Simulation summary

InGaZnO$_{4}$ (amorphous), O atom (bonded to 1 In, 1 Ga and 1 Zn; 3.60 Å from the defect) at interstitial H (charge -1; as a hydroxyl; nearest metals Zn at 2.3 Å, Ga at 2.5 Å, Zn at 2.8 Å, Ga at 2.9 Å and Ga at 3.2 Å) by LAK on r2SCAN geometries (remark: such values missed their lab check; a learned potential made the glass; it may ionize in a larger cell; metals trap two of the electrons, and in HSE06 such forms are almost never as stable as charge +1; includes a lasting rearrangement of the glass) -> ¹⁷O quadrupole coupling constant (C_Q) -3.18 MHz